Within LDA, hexagonal Al₂SSe in P6̄m2, no. 187 is found to have a formation energy from the elements of -0.9 eV/atom.

Within PBE, tetragonal Co₂FeNi in I4/mmm, no. 139 is found to have a formation energy from the elements of 0.0 eV/atom.

hexagonal CrHI in P6₃/mmc, no. 194 was studied in SevenNet-0 (machine-learned potential), where its formation energy from the elements equals -0.1 eV/atom.

Within PBE, trigonal Hf₂V in P3̄m1, no. 164 is found to have a formation energy from the elements of 0.2 eV/atom.

cubic MoO₁₂Te₃ in Im3̄m, no. 229 was studied in PBEsol (remark: doubtful), where its formation energy from the elements equals -1.1 eV/atom.

Within PBE+U, tetragonal CuF₆FeZn in P4₂nm, no. 102 is found to have a formation energy from the elements of -2.3 eV/atom.

Within PBE, rhombohedral AlAsInP in R3m, no. 160 is found to have a formation energy from the elements of -0.4 eV/atom.

Within PET-OMat-S (machine-learned potential), trigonal In₂Pd₉Sn in P3̄m1, no. 164 is found to have a formation energy from the elements of -0.5 eV/atom.

monoclinic Cr₂FeNa₃O₆ in C2/m, no. 12 was studied in PBE+U, where its formation energy from the elements equals -2.1 eV/atom.

Within PET-OMat-S (machine-learned potential), Cs2Sn2Cl3Br3 in P-4m2 is found to have a formation energy from the elements of -1.5 eV/atom.

Fe2PtNi in Pmm2 was studied in PBEsol, where its formation energy from the elements equals -0.1 eV/atom.

Within LDA, orthorhombic AlB₃N₂Sb₂ in Pmm2, no. 25 (remark: doubtful: it includes the strain energy of another functional's geometry) is found to have a formation energy from the elements of 0.1 eV/atom.

orthorhombic Hf₂O₆PbSn in Amm2, no. 38 was studied in PBE (remark: doubtful: it includes the strain energy of another functional's geometry), where its formation energy from the elements equals -2.5 eV/atom.

rhombohedral CdSi₂ in R3̄m, no. 166 was studied in PBEsol, where its formation energy from the elements equals 0.3 eV/atom.

trigonal Bi₄GeTe₇ in P3̄m1, no. 164 was studied in r²SCAN (remark: doubtful: it includes the strain energy of another functional's geometry), where its formation energy from the elements equals -0.2 eV/atom. Experiment gives Bi4GeTe7 (P-3m1) a formation enthalpy of -0.2001 eV/atom (298 K, EMF).

Within PBE, triclinic La₃NbS₁₄TaY₃ in P1, no. 1 (remark: doubtful: it includes the strain energy of another functional's geometry) is found to have a formation energy from the elements of -1.7 eV/atom.

Within r²SCAN, trigonal CoCu₂Ni in P3m1, no. 156 (remark: doubtful: it includes the strain energy of another functional's geometry) is found to have a formation energy from the elements of 0.0 eV/atom.

Within AM05, SnZn3O4 in P3m1 (remark: doubtful: it includes the strain energy of another functional's geometry) is found to have a formation energy from the elements of -1.2 eV/atom.

Within WC, orthorhombic Mo₂N₅W₃ in Amm2, no. 38 (remark: doubtful: it includes the strain energy of another functional's geometry) is found to have a formation energy from the elements of -0.6 eV/atom.

orthorhombic Si₄Ti₃Zr in Pmmm, no. 47 was studied in PBE (remark: doubtful: it includes the strain energy of another functional's geometry), where its formation energy from the elements equals -0.5 eV/atom.

ZrTiSn2Se8 in P2/m was studied in PBE+D3(BJ), where its formation energy from the elements equals -0.7 eV/atom.

Within r²SCAN, orthorhombic N₅Ta₃V₂ in Amm2, no. 38 is found to have a formation energy from the elements of -1.3 eV/atom.

Within PBEsol, trirutile Bi₂MgO₆ is found to have a formation energy from the elements of -1.4 eV/atom.

trigonal HgS₂Zn in P3m1, no. 156 (ordered, space group P3m1, 12% unlike pairs) was studied in PBEsol, where its formation energy from the elements equals -0.5 eV/atom.